Simulation summary

- Sc3AlO [Pmmm, orthorhombic]: rev-vdW-DF2 formation energy from the elements -1.49 eV atom⁻¹
- In3Al4Sb7 [R3m, rhombohedral]: r2SCAN+rVV10+SOC formation energy from the elements -0.21 eV atom⁻¹
- CsMg4As3 [P4/mmm]: PBEsol formation energy from the elements -0.65 eV atom⁻¹
- Pt5Rh [P4/mmm, tetragonal]: r2SCAN formation energy from the elements -0.01 eV atom⁻¹
- InAlGa2S6 [Cm, monoclinic]: HSE06 formation energy from the elements -0.82 eV atom⁻¹
- ZrHf2S2Se4 [P3m1, trigonal]: r2SCAN+D3(BJ) formation energy from the elements -1.67 eV atom⁻¹
- Mg2Zn5S7 [R3m, rhombohedral]: PBEsol+D3(BJ) formation energy from the elements -1.02 eV atom⁻¹
- CdMnSn [P4/nmm, tetragonal]: rVV10 (remark: not the ground state) formation energy from the elements 0.17 eV atom⁻¹
- TaNb2Mo5 [I4/mmm, tetragonal]: PBEsol formation energy from the elements -0.13 eV atom⁻¹
- Li2Pb2S3 [C2/m, monoclinic]: r2SCAN formation energy from the elements -1.02 eV atom⁻¹
- Cd3Ga3Sb3Se2S [Cm, monoclinic]: PBEsol (remark: doubtful: it relaxed to a cell whose proportions differ from the given one's by over 8%) formation energy from the elements -0.35 eV atom⁻¹
- Mg4Sc4CoNi [Cmmm, orthorhombic]: vdW-DF-cx (remark: doubtful: it includes the strain energy of another functional's geometry) formation energy from the elements -0.21 eV atom⁻¹
- Zr3Sc3Ru2Au4 [I4/mmm, tetragonal]: MACE-MPA-0 (machine-learned potential) formation energy from the elements -0.64 eV atom⁻¹
- CdHgZn2Te4 [P3m1, trigonal]: LDA formation energy from the elements -0.31 eV atom⁻¹
- CsCd4As3 [P4/mmm, tetragonal]: MS0 formation energy from the elements -0.27 eV atom⁻¹
- RbAlSe2 [R-3m, rhombohedral]: BEEF-vdW formation energy from the elements -0.97 eV atom⁻¹
- InAl2P2As [P3m1, trigonal]: PET-MAD-S 1.6 (machine-learned potential) formation energy from the elements -0.55 eV atom⁻¹
- KLu2TaO6 [C2/m, monoclinic]: r2SCAN formation energy from the elements -3.33 eV atom⁻¹
- YInH6 [R-3m, rhombohedral]: r2SCAN formation energy from the elements 0.08 eV atom⁻¹
- Cd3Mg3S4Se2 [P3m1, trigonal]: MACE-MPA-0 (machine-learned potential) formation energy from the elements -0.98 eV atom⁻¹
- Al3B2P5 [Imm2, orthorhombic]: AM05 formation energy from the elements -0.30 eV atom⁻¹
- PbCdSnS3 [P3m1, trigonal]: MACE-MPA-0 (machine-learned potential) formation energy from the elements -0.48 eV atom⁻¹
- Hf2Ta2CN3 [Cmmm, orthorhombic]: PBEsol formation energy from the elements -1.32 eV atom⁻¹
- TiPd2 [Immm]: r2SCAN formation energy from the elements -0.66 eV atom⁻¹
- ZrPtS2Se2 [C2/m]: r2SCAN (remark: doubtful: it includes the strain energy of another functional's geometry) formation energy from the elements -0.95 eV atom⁻¹
- Y4RuAg3 [P4/mmm, tetragonal]: HSE06 formation energy from the elements -0.40 eV atom⁻¹
- TaPtGa [F-43m]: r2SCAN formation energy from the elements -0.70 eV atom⁻¹
- CdHg2Zn2Te5 [R3m, rhombohedral]: PET-MAD-S 1.6 (machine-learned potential) formation energy from the elements -0.42 eV atom⁻¹
- MoPtO4 [I41md, tetragonal]: PBEsol formation energy from the elements -1.23 eV atom⁻¹
- HfZrCu [I4mm, tetragonal]: AM05+SOC (remark: doubtful: it includes the strain energy of another functional's geometry) formation energy from the elements -0.14 eV atom⁻¹
- BiSb3Te4Br4 [Cm]: HSE06+D3(BJ) formation energy from the elements -0.45 eV atom⁻¹
- In2Ga2N3Sb [R3m, rhombohedral]: vdW-DF-C09 formation energy from the elements -0.09 eV atom⁻¹